DFT results

[r2SCAN] TiNbIn (space group P63/mmc, No. 194): bulk elastic modulus = 138 GPa
[r2SCAN] Nb5W4Mn (space group P4/mmm, No. 123): bulk elastic modulus = 201 GPa